DFT results

An O atom (bonded to 1 In, 1 Ga and 1 Zn; 3.26 Å from the defect) at an O vacancy (charge 0; the missing O was bonded to 2 In and 1 Zn; nearest metals Zn at 1.7 Å, In at 1.9 Å, In at 2.4 Å, Zn at 2.9 Å and Zn at 3.1 Å) in amorphous InGaZnO<sub>4</sub> quenched at 270 K/ps was studied in LAK on r²SCAN geometries (remark: such values missed their lab check; a learned potential made the glass), where its quadrupole coupling C_Q of ¹⁷O equals 5.50 MHz.